Simulation summary

| Formula | Symmetry | Case | experiment | Theory | Remark | Result |
|---|---|---|---|---|---|---|
| orthorhombic NH4I | Imm2 | using the NH4At cell parameters | unstrained NH4I (rock-salt (B1), Fm-3m): refractive index 1.7007 (at 589 nm) | HSE06+BSE | doubtful: the result may have an error that comes from the set-up or the analysis | excitation energy of the lowest-lying bright excitonic state 7.141 eV; refractive index at 589 nm including excitonic effects 1.617 |
| rhombohedral CaCl2 | R-3m | - | CaCl2 (hydrophilite, Pnnm): refractive index 1.605 (at 589 nm) | HSE06+BSE | - | excitation energy of the lowest-lying bright excitonic state 5.977 eV; refractive index at 589 nm including excitonic effects 1.811 |
| InMoO4F | C2/m | +3% uniaxial strain along [001] | - | HSE06+BSE | - | excitation energy of the lowest-lying bright excitonic state 3.819 eV; refractive index at 589 nm including excitonic effects 1.815 |
| KN3 | R-3m | +4.5% shear strain between [1-100] and [11-20] | - | HSE06+BSE | - | excitation energy of the lowest-lying bright excitonic state 4.494 eV |
| tetragonal Na2RbSbO4 | I-42m | +3% isotropic strain within the (001) plane | - | HSE06+BSE | - | excitation energy of the lowest-lying bright excitonic state 3.203 eV; refractive index at 589 nm including excitonic effects 1.833 |
| 3R-AlCuO2 | - | +1.6% [11-20] uniaxial strain | - | HSE06+BSE | - | excitation energy of the lowest-lying bright excitonic state 3.578 eV; refractive index at 589 nm including excitonic effects 2.462 |